## an O vacancy near the interface of GeO2 on Ge(111), 0.6 Å into the amorphous GeO2 from interface 1, at a site bonded to 2 Ge
HSE results
remark: one site in one model; one charge is only metastable; this method missed its lab check
vertical level above valence band of Ge (charge -1 to 0): 0.65 eV
relaxation energy after the vertical transition (charge -1 to 0): 0.40 eV
mass-weighted displacement ΔQ between the charge states (0/-1): 7.5 amu^½ Å